Simulation summary

crystal; space group; system; theory; remark; local spin population from Voronoi analysis [electrons]; p-orbital spin population in the atom's PAW sphere [electrons]; atomic d spin population ρd (PAW sphere) [electrons]
monoclinic hafnium oxide; P2_1/c, No. 14; Sr_Hf-Ti_Hf pair, charge -1, spin 1/2, about C1 symmetry, nucleus: Hf with 7 O at 2.04 to 2.21 Å, 2.16 Å from the atom with the most spin; HSE; this charge is never the stable one; -0.006; -0.001; -0.006